Computed values

r2SCAN meta-GGA predicts that Zr8Rh3Ag (P4/mmm) has a number of electrons in occupied 4d states per Zr atom of 3.0, a DOS-weighted average of E − E_F over occupied Zr 4d states of -1.75 eV, a number of electrons in occupied 4d states per Rh atom of 8.3, a DOS-weighted average of E − E_F over occupied Rh 4d states of -3.03 eV, a number of electrons in occupied 4d states per Ag atom of 9.7 and a DOS-weighted average of E − E_F over occupied Ag 4d states of -5.31 eV. r2SCAN meta-GGA gives La2Rh3Ir (R-3m) a number of electrons in occupied 5d states per Ir atom of 7.9 and a DOS-weighted average of E − E_F over occupied Ir 5d states of -2.54 eV. r2SCAN meta-GGA predicts that Hf4AgSi4 (C2/m) has a number of electrons in occupied 5d states per Hf atom of 3.3, a DOS-weighted average of E − E_F over occupied Hf 5d states of -2.48 eV, a number of electrons in occupied 4d states per Ag atom of 9.6, a DOS-weighted average of E − E_F over occupied Ag 4d states of -6.12 eV, a number of electrons in occupied 3p states per Si atom of 3.0 and a DOS-weighted average of E − E_F over occupied Si 3p states of -3.99 eV. r2SCAN meta-GGA predicts that YRhSb (Pnma) has a number of electrons in occupied 4d states per Y atom of 2.1, a DOS-weighted average of E − E_F over occupied Y 4d states of -2.51 eV, a number of electrons in occupied 4d states per Rh atom of 8.5, a DOS-weighted average of E − E_F over occupied Rh 4d states of -2.41 eV, a number of electrons in occupied 5s states per Sb atom of 1.4 and a DOS-weighted average of E − E_F over occupied Sb 5s states of -10.23 eV.